r2SCAN+rVV10 gives aluminum tantalum telluride (AlTa2Te4) (P2_1/c) a ρλ product along the least favorable axis of 409 ×10⁻¹⁶ Ω m².
r2SCAN gives RhZn2Al intermetallic (I4/mmm) a ρλ product along the least favorable axis of 19.8 ×10⁻¹⁶ Ω m².
r2SCAN predicts that Hf4ZnC3 (P63/mmc) has a ρλ product along the least favorable axis of 66.9 ×10⁻¹⁶ Ω m².
r2SCAN+rVV10 gives barium iridium silver nitride (Ba2IrAgN) (P4/mmm) a ρλ product along the least favorable axis of 27.2 ×10⁻¹⁶ Ω m².
r2SCAN+rVV10 predicts that lanthanum magnesium aluminum telluride (La2MgAlTe5) (Cmc2_1) has a ρλ product along the least favorable axis of 564 ×10⁻¹⁶ Ω m².
r2SCAN predicts that Zr4SiSb7 (Pm) has a ρλ product along the least favorable axis of 178 ×10⁻¹⁶ Ω m².
r2SCAN+rVV10 predicts that strontium yttrium hafnium arsenide (Sr2YHfAs4) (P2/m) has a ρλ product along the least favorable axis of 52.5 ×10⁻¹⁶ Ω m².
r2SCAN gives ordered W0.75Mo0.25 (R-3m) a ρλ product along the least favorable axis of 8.43 ×10⁻¹⁶ Ω m².
r2SCAN gives Ta3GaC (Cmcm) a ρλ product along the least favorable axis of 31.1 ×10⁻¹⁶ Ω m².
r2SCAN gives Pd3CuZn12 intermetallic (P4/mmm) a ρλ product along the least favorable axis of 10.0 ×10⁻¹⁶ Ω m².
r2SCAN gives Rh6PtAl (C2/m) a ρλ product along the least favorable axis of 12.9 ×10⁻¹⁶ Ω m².
r2SCAN gives yttrium gold silicide (YAu2Si2) (P4/nmm) a ρλ product along the least favorable axis of 42.9 ×10⁻¹⁶ Ω m².
r2SCAN+rVV10 gives PtTeCl (P42/mmc) a ρλ product along the least favorable axis of 109 ×10⁻¹⁶ Ω m².
r2SCAN predicts that Ag3Zn12Al intermetallic (P4/mmm) has a ρλ product along the least favorable axis of 10.6 ×10⁻¹⁶ Ω m².
r2SCAN gives manganese vanadium sulfide (MnVS3) (P2_1/m) a ρλ product along the least favorable axis of 215 ×10⁻¹⁶ Ω m².
r2SCAN predicts that ZrRh2Pt intermetallic (P4/mmm) has a ρλ product along the least favorable axis of 9.45 ×10⁻¹⁶ Ω m².
r2SCAN gives SrRh4Sn6 intermetallic (I-42m) a ρλ product along the least favorable axis of 59.5 ×10⁻¹⁶ Ω m².
r2SCAN predicts that zinc gold oxide (ZnAuO2) (R-3m) has a ρλ product along the least favorable axis of 10.1 ×10⁻¹⁶ Ω m².
r2SCAN predicts that Y5Ru4Pt intermetallic (P4/mmm) has a ρλ product along the least favorable axis of 13.8 ×10⁻¹⁶ Ω m².
r2SCAN gives Ba3Pt2In3 intermetallic (Cmcm) a ρλ product along the least favorable axis of 52.6 ×10⁻¹⁶ Ω m².
r2SCAN predicts that Ca3Ag8Zn intermetallic (R3m) has a ρλ product along the least favorable axis of 18.4 ×10⁻¹⁶ Ω m².
r2SCAN gives Ag3Ga2Al6 (R-3m) a ρλ product along the least favorable axis of 14.4 ×10⁻¹⁶ Ω m².
r2SCAN predicts that Mn3Pd12Sn intermetallic (P4/mmm) has a ρλ product along the least favorable axis of 15.2 ×10⁻¹⁶ Ω m² and a current spin polarization of 18 %.
r2SCAN predicts that Sc2Ni3Ge4 (Cmce) has a ρλ product along the least favorable axis of 17.9 ×10⁻¹⁶ Ω m².
r2SCAN predicts that SrAg2Ga (Pnma) has a ρλ product along the least favorable axis of 59.4 ×10⁻¹⁶ Ω m².
r2SCAN predicts that PdNi3Ti2HfAs4 (Pm) has a ρλ product along the least favorable axis of 216 ×10⁻¹⁶ Ω m².
r2SCAN predicts that Ba3MgAg3 intermetallic (C2/m) has a ρλ product along the least favorable axis of 37.3 ×10⁻¹⁶ Ω m².
r2SCAN predicts that SrMnCuAs2 (I-4m2) has a ρλ product along the least favorable axis of 35.8 ×10⁻¹⁶ Ω m² and a current spin polarization of 100 %.
r2SCAN gives copper zinc antimonide (CuZnSb2) (P-3m1) a ρλ product along the least favorable axis of 9.62 ×10⁻¹⁶ Ω m².
r2SCAN predicts that ZrRhPdAu intermetallic (Pmmm) has a ρλ product along the least favorable axis of 50.8 ×10⁻¹⁶ Ω m².
r2SCAN predicts that Pd6Ba2GeTe (C2/m) has a ρλ product along the least favorable axis of 40.5 ×10⁻¹⁶ Ω m².
r2SCAN gives HfZr2CoRh2Al3 (Amm2) a ρλ product along the least favorable axis of 35.5 ×10⁻¹⁶ Ω m².